Simulation summary

| Formula | Symmetry | Case | Method | Remark | Result |
|---|---|---|---|---|---|
| InP | F-43m | substitutional Mn on the In site at the In core of the undissociated 60° dislocation, Burgers vector 1/2⟨110⟩, line along ⟨110⟩, glide plane (111), core structure: glide set, with a 5/7 ring and a single period, one defect per 16.7 Å of line | dielectric-dependent r2SCAN hybrid on r2SCAN geometries | the same calculation in r2SCAN missed its lab check in Si; includes the potential of a charged line, which depends on the cell | binding energy to the dislocation (positive if they attract, charge -1) 0.31 eV |
| AsGa | F-43m | Si dopant on the As sublattice at the Ga-core Lomer dislocation (pure edge), Burgers vector 1/2⟨110⟩, line along ⟨110⟩, glide plane (001), core structure: 5/7 ring, one defect per 16.0 Å of line | HSE06 on r2SCAN geometries | the same calculation in r2SCAN missed its lab check in Si; may be much too strong, as the cell's other dislocations add to the shear; includes the potential of a charged line, which depends on the cell; the crystal between the cell's cores is strongly sheared | binding energy to the dislocation (positive if they attract, Fermi level 0.28 eV above the valence band) 0.32 eV; binding energy to the dislocation (positive if they attract, Fermi level 0.69 eV above the valence band) 0.14 eV |
| SiC | F-43m | B on Si's site at the C core of the 90° Shockley partial, Burgers vector 1/6⟨112⟩, line along ⟨110⟩, glide plane (111), core structure: glide set, with the double-period reconstruction, one defect per 12.3 Å of line | dielectric-dependent r2SCAN hybrid on r2SCAN geometries | the same calculation in r2SCAN missed its lab check in Si | binding energy to the dislocation (positive if they attract, Fermi level at mid-gap, charge 0 at the core and -1 in the bulk) 0.84 eV |
| GaN | P6_3mc | Na interstitial at a threading edge dislocation, Burgers vector 1/3⟨11-20⟩, line along [0001], glide plane (1-100), core structure: 5/7 ring, one defect per 10.4 Å of line | dielectric-dependent r2SCAN hybrid on r2SCAN geometries | the same calculation in r2SCAN missed its lab check in Si | binding energy to the dislocation (positive if they attract, charge +1) 3.44 eV |
| Si | Fd-3m | interstitial Hf in the core of the full 60° dislocation, Burgers vector 1/2⟨110⟩, line along ⟨110⟩, glide plane (111), core structure: glide set, with a 5/7 ring and its core atoms paired along the line, one defect per 15.4 Å of line | DFT (r2SCAN) | this method missed its lab check; the clean dislocation would itself be charged | binding energy to the dislocation (positive if they attract, charge +1) 1.39 eV |